Formula; Symmetry; System; Functional; Volume [Å^3/atom]
Mg2Ir2Ga3; C2/m; +2.4% biaxial strain in the (001) plane; DFT (PBEsol); 17